Computed values

According to PBEsol ΔSCF on r²SCAN+rVV10 geometries, a surface Mo atom (bonded to 10 Mo, and to Mo of the adsorbate; 0.1 Å above the adsorbate-free surface's top heavy atom) beside intact adsorbed Mo(C6H6)2 on clean Mo(110) (at a coverage of 0.89/nm²) (remark: its lab check passed, but had no case like this; partly dissociated, with a bond stretched by over 18%) has a Mo 3d5/2 BE (vs. E<sub>F</sub>, one-point calibration to experiment) of 227.70 eV and a ΔE<sub>B</sub>(Mo 3d5/2) relative to the substrate line of -0.19 eV. According to r²SCAN ΔSCF on r²SCAN+rVV10 geometries, a Mo atom (bonded to 2 O and 2 Cl, and to O of the surface) of intact adsorbed MoO2Cl2 on Ge(100)-(2×1), with one OH and one H on each dimer, and every OH on the same side of the row (coverage 0.78 per nm²) (remark: its lab check passed, but had no case like this; its calibration, in a metal, may not carry over; less sure, as electrons probably drifted into a level that the hole pulls down; functionals disagree widely; less sure for a transition metal in a compound) has an E<sub>B</sub>(Mo 3d5/2) (adsorbate-free surface E<sub>vac</sub> = 0, calibrated to one experimental line) of 236.20 eV.